DFT results

formula; space group; theory; result
Th3P4-type Nd3Te4; -; r2SCAN+rVV10; "interband contribution to ε_2 at 0.5 eV 11; interband contribution to ε_2 at 0.75 eV 5.0; interband contribution to ε_2 at 1 eV 9.0; interband contribution to ε_2 at 1.25 eV 2.9; interband contribution to ε_2 at 1.5 eV 3.7; interband contribution to ε_2 at 2 eV 2.9"
S6 Sn3 Y1; P2_1/m; r2SCAN; density of states at the Fermi level with spin-orbit coupling 0.28 per eV per atom
ordered In1.5Ga0.5Sn; Cmmm; r2SCAN; "shear modulus 9.0 GPa; modulus of elasticity 25.1 GPa; lateral contraction ratio ν 0.40; mass per unit volume 6.75 g/cm3; bulk modulus of elasticity 42.2 GPa; universal anisotropy 1.1"
Fe2 Ni1 P1; I-4; r2SCAN; "ħω_p 2.24 eV; rms electron group velocity at E_F 2.14 ×10⁵ m/s; resistivity–mean free path product (ρλ) 26.5 ×10⁻¹⁶ Ω m²; minimum plasma frequency 1.75 eV; maximum plasma frequency 2.99 eV; resistivity scaling figure of merit ρλ for the best axis 17.2 ×10⁻¹⁶ Ω m²"
Au3 Cu5 Pd3; Cm; r2SCAN; "C11 222 GPa; C12 155 GPa; C13 119 GPa; C22 193 GPa; C23 148 GPa; C33 232 GPa"
N2 Pa2 S1; P-3m1; r2SCAN shifted to the HSE06 gap; "refractive index extrapolated to infinite wavelength 6.80; ε_∞ 46.2; optical constant n at 589 nm 2.80; long-wavelength Δn 0.749; birefringence Δn at 589 nm 0.442; direct absorption onset at α = 1 μm⁻¹ 0.30 eV"
Rb2NaGaAs2; Ibam; r2SCAN+rVV10 shifted to the HSE06 gap; "computed offset of the absorption onset above the band gap 0.18 eV; direct absorption onset at α = 10 μm⁻¹ 2.30 eV; α_direct at λ = 589 nm 4.8 per μm; ideal PCE at 0.5 μm absorber thickness (direct transitions only) 25.5 %"
ScAuGa; P-6m2; r2SCAN; "V_zz at the Ga nucleus 7.01 ×10²¹ V/m²; asymmetry parameter η of the Ga EFG tensor 0.00; absolute value of eQV_zz/h at the gallium nucleus 29.0 MHz; highest NQR transition frequency for Ga 14.5 MHz"
Y2Co2SiC; Immm; r2SCAN + SOC; "magnetic anisotropy constant K 0.30 MJ/m³; anisotropy energy E_ani 0.093 meV per magnetic atom"
Ce1 S6 Sb2 Tl2; C2/m; r2SCAN+rVV10; "Sb 5s orbital occupancy per atom 1.9; Sb 5s-band center vs. VBM (occupied states) -7.76 eV; Sb 5p orbital occupancy per atom 2.2; S 3p orbital occupancy per atom 4.6; S 3p-band center vs. VBM (occupied states) -2.43 eV"
Cs2 S6 Tm2 U1; C2/m; r2SCAN+rVV10; "V_zz at the Cs nucleus -13.9 ×10²¹ V/m²; asymmetry parameter η of the Cs EFG tensor 0.02; absolute value of eQV_zz/h at the cesium nucleus 1.15 MHz; highest NQR transition frequency for Cs 0.247 MHz"
C14H13Cl2NO2S; P-1; r2SCAN+rVV10; "mean Bader charge on carbon atoms 0.02 e; mean Bader charge on hydrogen atoms 0.09 e; mean Bader charge on oxygen atoms -1.38 e; mean Bader charge on nitrogen atoms -1.38 e; mean Bader charge on sulfur atoms 3.10 e; mean Bader charge on chlorine atoms -0.23 e"
Ag1 Cs2 Cu1 F6; I4/mmm; r2SCAN shifted to the HSE06 gap; ideal PCE at 0.5 μm absorber thickness (direct transitions only) 18.9 %
K2PS5; P-1; r2SCAN+rVV10; "C24 -3.3 GPa; C25 -3.0 GPa; C26 -1.9 GPa; C34 2.6 GPa; C35 -0.9 GPa; C36 -1.3 GPa"
C6H18N4O6; P21/c; r2SCAN+rVV10; "m*_DOS (electrons) 7.6 m0; effective density of states for electrons at T = 300 K 5.3e+20 cm⁻³; energy separation to the next conduction band 0.00 eV; m_h* 40 m0; hole density-of-states effective mass 23 m0; N_V (300 K) 2.8e+21 cm⁻³"
Br5 Co1 Cu2; Cm; r2SCAN+U+rVV10; mean atomic volume 28.8 A^3/atom
Ba2 Cu2 In1; C2/c; r2SCAN; "absolute value of eQV_zz/h at the copper nucleus 35.9 MHz; highest NQR transition frequency for Cu 18.2 MHz; V_zz at the In nucleus 3.95 ×10²¹ V/m²; asymmetry parameter η of the In EFG tensor 0.14; absolute value of eQV_zz/h at the indium nucleus 73.8 MHz; highest NQR transition frequency for In 12.3 MHz"
F6 K2 O3 Ta2; Pnma; r2SCAN; "mean Bader atomic volume of potassium 19.9 Å3; mean Bader atomic volume of tantalum 8.9 Å3; mean Bader atomic volume of oxygen 16.3 Å3; mean Bader atomic volume of fluorine 16.0 Å3"
C18H14Br4N2O6; P-1; r2SCAN+rVV10; "N 2p orbital occupancy per atom 3.3; N 2p-band center vs. VBM (occupied states) -6.55 eV; Br 4p orbital occupancy per atom 5.0; Br 4p-band center vs. VBM (occupied states) -2.32 eV"
Co2 Ga1 Mg1; P4/mmm; r2SCAN; "Co 3d projected DOS at the Fermi level (states/eV per Co atom) 0.64; Ga 4s projected DOS at the Fermi level (states/eV per Ga atom) 0.010; Ga 4p projected DOS at the Fermi level (states/eV per Ga atom) 0.17"
InSCl; P21/c; r2SCAN+rVV10; computed E_g^dir 2.84 eV
La1 Rh3 Si7; R-3c; r2SCAN; "optical absorption per unit volume of a small spherical particle in water between 400 and 700 nm 7.6 μm²/μm³; optical absorption per unit volume of a small spherical particle in water between 700 and 1350 nm 2.9 μm²/μm³"
Cu4 Ge2 La3 Sn2; Immm; r2SCAN; "real relative permittivity (n² − k²) at 633 nm 6.9; imaginary part of the dielectric function at 633 nm 20"
Au1 Fr5 H4; Immm; r2SCAN+rVV10 shifted to the HSE06 gap; "computed offset of the absorption onset above the band gap 0.03 eV; direct absorption onset at α = 10 μm⁻¹ 3.04 eV; α_direct at λ = 589 nm 0.00 per μm; ideal PCE at 0.5 μm absorber thickness (direct transitions only) 16.5 %"
In2 Pt1 Zr1; Cmcm; r2SCAN; "interband contribution to ε_2 at 3 eV 14; interband contribution to ε_2 at 5 eV 8.9"
Ga4 Y1; Imma; r2SCAN; "Ga–Ga nearest-neighbor distance 2.61 Å; closest Y–Ga contact distance 2.98 Å"
La1 S6 Yb3; P2_1/m; r2SCAN+rVV10; "S 3p orbital occupancy per atom 4.6; occupied S 3p band centre relative to E_F -2.01 eV"
Ag2 Hg2 O12 Te3; P2_1/c; r2SCAN; bulk modulus B_0 74 GPa
Pt1 Sb1 Sn1; P2/m; r2SCAN; "interband contribution to ε_2 at 0.5 eV 47; interband contribution to ε_2 at 0.75 eV 28; interband contribution to ε_2 at 1 eV 24; interband contribution to ε_2 at 1.25 eV 22; interband contribution to ε_2 at 1.5 eV 20; interband contribution to ε_2 at 2 eV 19"
Au2 Ge1 S4 Sr1; I222; r2SCAN+rVV10; energy separation between the two highest valence bands 1.11 eV
C19H24Cl2N2O9; P1; r2SCAN+rVV10; "mean Bader atomic volume of carbon 9.3 Å3; mean Bader atomic volume of hydrogen 5.7 Å3; mean Bader atomic volume of oxygen 16.8 Å3; mean Bader atomic volume of nitrogen 11.2 Å3; mean Bader atomic volume of chlorine 5.5 Å3"
Ba1 Ga3 Rh1; Imma; r2SCAN; "Ba 5p orbital occupancy per atom 5.9; occupied Ba 5p band centre relative to E_F -13.91 eV; Rh 4d orbital occupancy per atom 8.4; occupied Rh 4d band centre relative to E_F -2.93 eV; Ga 4s orbital occupancy per atom 1.2; occupied Ga 4s band centre relative to E_F -6.47 eV"